Computed values

Compound	Case	Functional	Remark	Result
InGaZnO₄ (amorphous, low density, 5.53 g/cm³)	O atom (bonded to 1 In and 3 Zn; 3.92 Å from the defect) at an O vacancy (charge +2; the missing O was bonded to 1 Ga and 2 Zn; nearest metals Zn at 2.2 Å, Ga at 2.3 Å, Zn at 2.5 Å, Zn at 3.1 Å and Ga at 3.7 Å)	LAK on r2SCAN geometries	such values missed their lab check; a learned potential made the glass	nuclear quadrupole coupling constant C_Q of ¹⁷O 1.69 MHz
amorphous indium gallium zinc oxide with an atomic ratio of In:Ga:Zn = 2:1:1	O atom (bonded to 1 In, 1 Ga and 2 Zn; 2.99 Å from the defect) at an O vacancy holding two H (charge 0; as two H on metals; the missing O was bonded to 2 In and 2 Zn; nearest metals Zn at 2.0 Å, In at 2.1 Å, In at 2.2 Å, Zn at 2.5 Å and Zn at 3.4 Å)	LAK on r2SCAN geometries	such values missed their lab check; a learned potential made the glass	nuclear quadrupole coupling constant C_Q of ¹⁷O -1.15 MHz
amorphous indium gallium zinc oxide with an atomic ratio of In:Ga:Zn = 3:1:2	O atom (bonded to 2 In, 1 Ga and 1 Zn; 3.80 Å from the defect) at interstitial H (charge -1; as a hydroxyl; nearest metals In at 2.6 Å, In at 2.6 Å, Ga at 2.7 Å, Zn at 2.8 Å and In at 3.1 Å)	HSE06 on r2SCAN geometries	such values missed their lab check; a learned potential made the glass; it may ionize in a larger cell; metals trap two of the electrons, and in HSE06 such forms are almost never as stable as charge +1	nuclear quadrupole coupling constant C_Q of ¹⁷O 3.98 MHz
Ga-Zn-O in the amorphous phase (Ga:Zn at. ratio 1:1)	O atom (bonded to 3 Ga; 2.33 Å from the defect) at interstitial H (charge +1; as a hydroxyl; nearest metals Ga at 2.4 Å, Ga at 2.4 Å, Ga at 2.9 Å, Ga at 3.1 Å and Ga at 3.7 Å)	HSE06 on r2SCAN geometries	such values missed their lab check; a learned potential made the glass	nuclear quadrupole coupling constant C_Q of ¹⁷O 5.16 MHz
amorphous indium gallium zinc oxide with an atomic ratio of In:Ga:Zn = 4:2:3	O atom (bonded to 2 In, 1 Ga and 1 Zn; to 1 In, 1 Ga and 1 Zn without the defect; 3.12 Å from the defect) at interstitial H (charge +1; as a hydroxyl; nearest metals Ga at 2.4 Å, Zn at 2.5 Å, In at 2.5 Å, Zn at 2.7 Å and In at 2.7 Å)	HSE06 on r2SCAN geometries	such values missed their lab check; a learned potential made the glass	nuclear quadrupole coupling constant C_Q of ¹⁷O 4.91 MHz
amorphous indium gallium zinc oxide with an atomic ratio of In:Ga:Zn = 1:1:2	O atom (bonded to 2 In and 2 Zn; 3.28 Å from the defect) at an O vacancy (charge 0; the missing O was bonded to 1 Ga and 2 Zn; nearest metals Ga at 1.5 Å, Zn at 1.6 Å, Zn at 2.0 Å, Zn at 3.5 Å and Zn at 3.6 Å)	LAK on r2SCAN geometries	such values missed their lab check; a learned potential made the glass; the sign means little, as η is near 1	nuclear quadrupole coupling constant C_Q of ¹⁷O 2.10 MHz
In-Zn-O in the amorphous phase (In:Zn at. ratio 1:1)	O atom (bonded to 3 In and 1 Zn; 3.98 Å from the defect) at an O vacancy (charge 0; the missing O was bonded to 2 In and 2 Zn; nearest metals Zn at 1.6 Å, In at 2.0 Å, Zn at 2.1 Å, In at 2.3 Å and Zn at 3.4 Å)	HSE06 on r2SCAN geometries	such values missed their lab check; a learned potential made the glass; it may ionize in a larger cell	nuclear quadrupole coupling constant C_Q of ¹⁷O -2.54 MHz
amorphous indium gallium zinc oxide with an atomic ratio of In:Ga:Zn = 3:1:1	O atom (bonded to 3 In and 1 Ga; 2.81 Å from the defect) at an O vacancy (charge 0; the missing O was bonded to 3 In and 1 Ga; nearest metals In at 2.1 Å, In at 2.1 Å, Ga at 2.2 Å, In at 2.4 Å and In at 2.6 Å)	r²SCAN	such values missed their lab check; a learned potential made the glass; it may ionize in a larger cell; the sign means little, as η is near 1	nuclear quadrupole coupling constant C_Q of ¹⁷O -3.31 MHz; quadrupolar asymmetry parameter η_Q 0.94